Q: What does r2SCAN+rVV10 give for Fm-3m SrO(100) on Ia-3 Gd2O3(110), fit 2?
A: The work per unit area to separate the interface into two free surfaces is 1.53 J m-2, the shortest interfacial contact distance is 2.27 angstrom and the interfacial dipole shift is -0.508 eV.

Q: What does r2SCAN+rVV10 give for a film of Re (0001) on ZrC (001) (rock salt structure)?
A: The reversible work per unit area to separate the interface into two free surfaces is 3.46 J m-2, the interfacial work of adhesion (bounded above by 2γ of the metal) is 3.46 J m-2, the contact angle is 85.4 ° and the interfacial distance is 2.17 angstrom.

Task: estimate the r2SCAN+rVV10 result for Pnma TiSi(001) on P63/mmc LiO(10-10) (remark: this method failed a lab check: work of separation).
Answer: work per unit area to separate the interface into two free surfaces 2.34 J m-2

Q: What does r2SCAN+rVV10 give for a film of monoclinic As2Te3 (001) on tetragonal Cu2WS4 (001)?
A: The work per unit area to separate the interface into two free surfaces is 0.268 J m-2, the shortest interfacial contact distance is 3.21 angstrom and the interfacial dipole shift is 0.00766 eV.

Q: What does r2SCAN+rVV10 give for a film of zinc-blende BeTe (110) on cubic La2Hf2O7 (110)?
A: The work per unit area to separate the interface into two free surfaces is 0.970 J m-2, the shortest interfacial contact distance is 1.53 angstrom and the interfacial dipole shift is 1.75 eV.

Task: estimate the r2SCAN+rVV10 result for a film of trigonal Pr2O3 (01-11) on chalcopyrite AgAlTe2 (110).
Answer: work per unit area to separate the interface into two free surfaces 1.00 J m-2, shortest interfacial contact distance 1.74 angstrom and interfacial dipole shift -1.56 eV

Q: What does r2SCAN+rVV10 give for a film of bcc Na (110) on CsCl-type YbIn (110)?
A: The work per unit area to separate the interface into two free surfaces is 0.868 J m-2, the shortest interfacial contact distance is 3.23 angstrom and the V_CPD is -0.845 eV.

Q: What does r2SCAN+rVV10 give for a film of orthorhombic Zn2SnO4 (001) [spinel (100)] on kesterite Cu2ZnGeTe4 (001)?
A: The work per unit area to separate the interface into two free surfaces is 1.15 J m-2, the shortest interfacial contact distance is 1.78 angstrom and the interfacial dipole shift is -1.04 eV.

Q: What does r2SCAN+rVV10 give for Fddd TiSi2(111) on Fm-3m TiN(100)?
A: The work per unit area to separate the interface into two free surfaces is 1.21 J m-2, the shortest interfacial contact distance is 1.84 angstrom and the V_CPD is 1.73 eV.

Q: What does r2SCAN+rVV10 give for a film of cubic SrSe (100) on cubic SrZrO3 (100)?
A: The work per unit area to separate the interface into two free surfaces is 0.846 J m-2, the shortest interfacial contact distance is 2.50 angstrom and the interfacial dipole shift is 0.431 eV.

Task: estimate the r2SCAN+rVV10 result for a film of trigonal SnSe2 (0001) on TiO2 (101) [I4_1/amd].
Answer: work per unit area to separate the interface into two free surfaces 0.268 J m-2, shortest interfacial contact distance 2.96 angstrom and interfacial dipole shift -0.144 eV

Task: estimate the r2SCAN+rVV10 result for a film of hexagonal MoSe2 (0001) on orthorhombic GeS (100).
Answer: work per unit area to separate the interface into two free surfaces 0.398 J m-2, shortest interfacial contact distance 3.42 angstrom and interfacial dipole shift 0.00569 eV

Task: estimate the r2SCAN+rVV10 result for Fm-3m Pt(111) on I4/mcm Pt3Ge(101).
Answer: work per unit area to separate the interface into two free surfaces 3.63 J m-2, shortest interfacial contact distance 2.60 angstrom and V_CPD 0.454 eV

Task: estimate the r2SCAN+rVV10 result for a film of tetragonal V5Si3 (100) on hexagonal MoC (10-10), lattice match 2.
Answer: work per unit area to separate the interface into two free surfaces 5.33 J m-2, shortest interfacial contact distance 1.96 angstrom and V_CPD -1.58 eV

Task: estimate the r2SCAN+rVV10 result for a film of TiSi2 (010) [Cmcm] on A15 Nb3Te (110), lattice match 2.
Answer: work per unit area to separate the interface into two free surfaces 5.25 J m-2, shortest interfacial contact distance 2.50 angstrom and V_CPD 1.67 eV

Task: estimate the r2SCAN+rVV10 result for a film of orthorhombic SrSi6N8 (100) on rhombohedral BaNiF6 (11-20).
Answer: work per unit area to separate the interface into two free surfaces 2.75 J m-2, shortest interfacial contact distance 1.59 angstrom and interfacial dipole shift -0.636 eV

Task: estimate the r2SCAN+rVV10 result for a film of cubic AcH2 (110) on trigonal MgAl2C2 (0001) (remark: this method failed a lab check: work of separation).
Answer: work per unit area to separate the interface into two free surfaces 0.962 J m-2

Q: What does r2SCAN+rVV10 give for a film of A15 Nb3Te (110) on bcc W (110), lattice match 2?
A: The work per unit area to separate the interface into two free surfaces is 5.33 J m-2, the shortest interfacial contact distance is 2.55 angstrom and the V_CPD is -1.43 eV.

Task: estimate the r2SCAN+rVV10 result for a film of trigonal HfTe2 (0001) on rhombohedral ZnTiO3 (0001) (remark: this method failed a lab check: work of separation).
Answer: work per unit area to separate the interface into two free surfaces 0.447 J m-2

Task: estimate the r2SCAN+rVV10 result for a film of fcc Ac (111) on cubic AcH2 (111).
Answer: work per unit area to separate the interface into two free surfaces 1.37 J m-2, shortest interfacial contact distance 2.54 angstrom and V_CPD 0.770 eV

Q: What does r2SCAN+rVV10 give for a film of fcc Ag (110) on hexagonal LiO (10-10) (remark: this method failed a lab check: work of separation)?
A: The work per unit area to separate the interface into two free surfaces is 0.730 J m-2.

Task: estimate the r2SCAN+rVV10 result for a film of fluorite-type PrH2 (110) on orthorhombic CaBr2 (010), lattice match 2 (remark: this method failed a lab check: work of separation).
Answer: work per unit area to separate the interface into two free surfaces 0.382 J m-2

Task: estimate the r2SCAN+rVV10 result for a film of rhombohedral MnTiO3 (01-12) on rhombohedral CaCO3 (10-11), lattice match 2.
Answer: work per unit area to separate the interface into two free surfaces 0.969 J m-2, shortest interfacial contact distance 1.97 angstrom and interfacial dipole shift -0.0999 eV

Task: estimate the r2SCAN+rVV10 result for a film of 413 MAX phase AlTi4N3 (0001) on rhombohedral Sb2Te2Se (0001), lattice match 2 (remark: this method failed a lab check: work of separation).
Answer: work per unit area to separate the interface into two free surfaces 2.51 J m-2